Within DFT (PBEsol), the actinium niobium oxide AcNbO$_{3}$ [Imma, #74] (wavelength: 633, thickness: 200) is found to have a redness a* of 15, a yellowness b* of 34, a chroma C* of 37, a share of sunlight that a flat surface absorbs of 45 %, a transmittance of daylight through a film 200 nm thick of 0.0 % and a width of the hyperbolic range of photon energy of 0.00 eV.

the lithium copper chloride Li$_{13}$Cu$_{4}$Cl$_{9}$ [Cmmm, #65] (wavelength: 729, thickness: 10) was studied in r2SCAN meta-GGA, where its redness a* equals 5, its yellowness b* equals 10, its chroma C* equals 11, its share of sunlight that a flat surface absorbs equals 58 %, its transmittance of daylight through a film 10 nm thick equals 58 % and its width of the hyperbolic range of photon energy equals 0.99 eV.

Within r2SCAN meta-GGA, CsIr2Bi2 [I4/mmm] (wavelength: 633, thickness: 10) is found to have a redness a* of -4, a yellowness b* of 6, a chroma C* of 7, a share of sunlight that a flat surface absorbs of 62 %, a transmittance of daylight through a film 10 nm thick of 34 % and a width of the hyperbolic range of photon energy of 0.00 eV.

Within DFT (PBEsol), the strontium calcium phosphide SrCa$_{8}$P [P$\bar{3}$m1, #164] (wavelength: 532, thickness: 10) is found to have a redness a* of -1, a yellowness b* of 15, a chroma C* of 15, a share of sunlight that a flat surface absorbs of 39 %, a transmittance of daylight through a film 10 nm thick of 62 % and a width of the hyperbolic range of photon energy of 0.00 eV.

Within DFT (PBEsol), the silver iridium sulfide AgIr$_{2}$S$_{4}$ [Fd$\bar{3}$m, #227] (wavelength: 555, thickness: 200) is found to have a redness a* of 1, a yellowness b* of -8, a chroma C* of 8, a share of sunlight that a flat surface absorbs of 64 %, a transmittance of daylight through a film 200 nm thick of 1 % and a width of the hyperbolic range of photon energy of 0.00 eV.

the calcium yttrium telluride CaY$_{2}$Te$_{3}$ [Immm, #71] (wavelength: 633, thickness: 200) was studied in DFT (PBEsol), where its redness a* equals -2, its yellowness b* equals -11, its chroma C* equals 11, its share of sunlight that a flat surface absorbs equals 56 %, its transmittance of daylight through a film 200 nm thick equals 4 % and its width of the hyperbolic range of photon energy equals 0.00 eV.

AgO [P42/mmc] (wavelength: 633, thickness: 200) was studied in DFT (PBEsol), where its redness a* equals -9, its yellowness b* equals -15, its chroma C* equals 17, its share of sunlight that a flat surface absorbs equals 54 %, its transmittance of daylight through a film 200 nm thick equals 6 % and its width of the hyperbolic range of photon energy equals 0.00 eV.

Within DFT (PBEsol), the dysprosium zirconium sulfide Dy$_{2}$ZrS$_{4}$ [Cmmm, #65] (wavelength: 555, thickness: 200) is found to have a redness a* of 9, a yellowness b* of -17, a chroma C* of 20, a share of sunlight that a flat surface absorbs of 60 %, a transmittance of daylight through a film 200 nm thick of 3 % and a width of the hyperbolic range of photon energy of 0.21 eV.

Na2Sr2Hg [P4/mmm] (wavelength: 633, thickness: 10) was studied in DFT (PBEsol), where its redness a* equals -2, its yellowness b* equals 12, its chroma C* equals 12, its share of sunlight that a flat surface absorbs equals 27 %, its transmittance of daylight through a film 10 nm thick equals 62 % and its width of the hyperbolic range of photon energy equals 0.00 eV.

Within DFT (PBEsol), LiSc2O3 [I41/amd] (wavelength: 633, thickness: 10) is found to have a redness a* of 13, a yellowness b* of 76, a chroma C* of 77, a share of sunlight that a flat surface absorbs of 42 %, a transmittance of daylight through a film 10 nm thick of 89 % and a width of the hyperbolic range of photon energy of 0.00 eV.

Within DFT (PBEsol), NaHg [I4/mmm] (wavelength: 800, thickness: 10) is found to have a redness a* of 8, a yellowness b* of 1, a chroma C* of 8, a share of sunlight that a flat surface absorbs of 24 %, a transmittance of daylight through a film 10 nm thick of 57 % and a width of the hyperbolic range of photon energy of 0.15 eV.

Within r2SCAN meta-GGA, intermetallic MgRh$_{4}$Ir$_{4}$ [P$\bar{3}$m1, #164] is found to have a redness a* of 0.00, a least plasma energy over polarisations of 3.90 eV, a share of sunlight that a flat surface absorbs of 19 %, a plasmonic quality −ε1/ε2 at 633 nm of 1.03, a reflectance at 633 nm of 80 % and a transmittance of daylight through a film 10 nm thick of 12 %.

Li2PtH2 [Immm] (wavelength: 633, thickness: 10) was studied in r2SCAN meta-GGA, where its redness a* equals -2, its yellowness b* equals 5, its chroma C* equals 5, its share of sunlight that a flat surface absorbs equals 40 %, its transmittance of daylight through a film 10 nm thick equals 77 % and its width of the hyperbolic range of photon energy equals 2.70 eV.

Within r2SCAN meta-GGA, the hafnium tantalum nitride Hf$_{3}$TaN$_{5}$ [Cm, #8] (wavelength: 633, thickness: 10) is found to have a redness a* of 16, a yellowness b* of 0.00, a chroma C* of 16, a share of sunlight that a flat surface absorbs of 51 %, a transmittance of daylight through a film 10 nm thick of 58 % and a width of the hyperbolic range of photon energy of 0.46 eV.

intermetallic LiCaHg [P$\bar{6}$m2, #187] (wavelength: 633, thickness: 10) was studied in DFT (PBEsol), where its redness a* equals -1, its yellowness b* equals 7, its chroma C* equals 7, its share of sunlight that a flat surface absorbs equals 22 %, its transmittance of daylight through a film 10 nm thick equals 58 % and its width of the hyperbolic range of photon energy equals 0.00 eV.

Within r²SCAN+rVV10, the calcium tin nitride Ca$_{3}$SnN [Pnma, #62] (wavelength: 633, thickness: 10) is found to have a redness a* of -5, a yellowness b* of -3, a chroma C* of 6, a share of sunlight that a flat surface absorbs of 58 %, a transmittance of daylight through a film 10 nm thick of 34 % and a width of the hyperbolic range of photon energy of 1.22 eV.

Within r²SCAN+rVV10, the mercury tantalum chloride Hg$_{4}$TaCl$_{6}$ [Pm, #6] (wavelength: 633, thickness: 10) is found to have a redness a* of 9, a yellowness b* of 14, a chroma C* of 16, a share of sunlight that a flat surface absorbs of 59 %, a transmittance of daylight through a film 10 nm thick of 74 % and a width of the hyperbolic range of photon energy of 1.90 eV.

Within DFT (PBEsol), the barium nitride BaN$_{6}$ [P6$_{3}$/m, #176] (wavelength: 800, thickness: 10) is found to have a redness a* of -42, a yellowness b* of 57, a chroma C* of 71, a share of sunlight that a flat surface absorbs of 54 %, a transmittance of daylight through a film 10 nm thick of 90 % and a width of the hyperbolic range of photon energy of 0.30 eV.